First-principles data

Task: estimate the harmonic transition-state theory on RPBE//rev-vdW-DF2 result for the elementary step HCHO* → CH2* + O* on PF3-covered Ru(0001) with 2.9 preadsorbed PF3 per nm² (surface cell area 1.02 nm²).
Answer: log10(k1/s⁻¹), forward step, T = 200 °C 4.1, log10(k1/s⁻¹), forward step, T = 300 °C 5.7, log10(k1/s⁻¹), forward step, T = 400 °C 6.9 and log10 of the reverse rate constant in s⁻¹ at 300 °C, per site at unit coverages -2.5

Q: What does harmonic transition-state theory on optB88-vdW//rev-vdW-DF2 give for RhO(hfac)* → RhO* + hfac* on the Rh(100) surface (hfac: hexafluoroacetylacetonate) (remark: the same calculation in rev-vdW-DF2 missed its lab check on barriers; an earlier saddle may be higher)?
A: The log10(k1/s⁻¹), forward step, T = 200 °C is 7.2, the log10(k1/s⁻¹), forward step, T = 300 °C is 8.2, the log10(k1/s⁻¹), forward step, T = 400 °C is 8.9 and the log10 of the reverse rate constant in s⁻¹ at 300 °C, per site at unit coverages is 9.8.

Q: What does harmonic transition-state theory on rev-vdW-DF2 give for the reaction MoH2Cp2* + H* → MoHCp2* + H2* on Mo(110) (remark: this method missed its lab check on barriers; an adsorbate's ring lies on the surface, and has nearly left its metal; the barrier may be far too high, as the path may not begin at the reactant's lowest pose; probably too high; only an estimate, as no saddle converged)?
A: The log10 of the forward rate coefficient in s⁻¹ per surface site at 200 °C, for unit coverages of the reactants is -15.0, the log10 of the forward rate coefficient in s⁻¹ per surface site at 300 °C, for unit coverages of the reactants is -9.5, the log10 of the forward rate coefficient in s⁻¹ per surface site at 400 °C, for unit coverages of the reactants is -5.7 and the log10 of the reverse rate constant in s⁻¹ at 300 °C, per site at unit coverages is -3.3.

Q: What does harmonic transition-state theory on r²SCAN+rVV10//rev-vdW-DF2 give for HCN* → CH* + N* on Al/Ru-terminated RuAl(110) (remark: the same calculation in rev-vdW-DF2 missed its lab check on barriers; the slab's lower magnetic state isn't used)?
A: The log10(k1/s⁻¹), forward step, T = 200 °C is -2.1, the log10(k1/s⁻¹), forward step, T = 300 °C is 0.5, the log10(k1/s⁻¹), forward step, T = 400 °C is 2.4, the log10 of the reverse rate constant in s⁻¹ at 300 °C, per site at unit coverages is -4.5 and the log10 γ at 300 °C, γ = reaction probability per gas-surface collision is 0.0.

Q: What does harmonic transition-state theory on optB88-vdW//rev-vdW-DF2 give for the reaction Ir(CH2CHCHCH2)(Cp)* → Ir(cyclo[CCHCHCHCH])(CH2CHCHCH2)* + H* on Ir(211) precovered with 7.7 O per nm² (surface cell area 1.82 nm²) (remark: the same calculation in rev-vdW-DF2 missed its lab check on clean surfaces' barriers; may be too fast, as any rise to the separated fragments isn't counted)?
A: The log10(k1/s⁻¹), forward step, T = 200 °C is 0.4, the log10(k1/s⁻¹), forward step, T = 300 °C is 2.5, the log10(k1/s⁻¹), forward step, T = 400 °C is 4.1 and the log10 of the reactive sticking coefficient at 300 °C, neglecting site blocking by the layer is 0.0.

Task: estimate the harmonic transition-state theory on r²SCAN+rVV10//rev-vdW-DF2 result for AlFI* → AlF* + I* on D0₂₃-ZrAl3(110), Al-terminated (remark: the same calculation in rev-vdW-DF2 missed its lab check on barriers).
Answer: log10(k1/s⁻¹), forward step, T = 200 °C 11.1, log10(k1/s⁻¹), forward step, T = 300 °C 11.4, log10(k1/s⁻¹), forward step, T = 400 °C 11.6 and log10 of the reverse rate constant in s⁻¹ at 300 °C, per site at unit coverages 11.0

Task: estimate the harmonic transition-state theory on optB88-vdW//rev-vdW-DF2 result for the reaction CH3I* → CH3* + I* on Ni/Si-terminated NiSi(010) (axes b < a < c) (remark: the same calculation in rev-vdW-DF2 missed its lab check on barriers).
Answer: log10(k1/s⁻¹), forward step, T = 200 °C 5.1, log10(k1/s⁻¹), forward step, T = 300 °C 6.3, log10(k1/s⁻¹), forward step, T = 400 °C 7.2, log10 of the reverse rate constant in s⁻¹ at 300 °C, per site at unit coverages -8.5 and log10 γ at 300 °C, γ = reaction probability per gas-surface collision -3.1

Q: What does harmonic transition-state theory on rev-vdW-DF2 give for the reaction Cu(vtms)* → Cu* + vtms* on Al/Cu-terminated η2-CuAl(001) (axes b < c < a) (vtms: vinyltrimethylsilane, SiC5H12) (remark: this method missed its lab check on barriers; DFT didn't follow the whole path)?
A: The log10(k1/s⁻¹), forward step, T = 200 °C is 7.9, the log10(k1/s⁻¹), forward step, T = 300 °C is 8.7, the log10(k1/s⁻¹), forward step, T = 400 °C is 9.2 and the log10 of the reverse rate constant in s⁻¹ at 300 °C, per site at unit coverages is 7.7.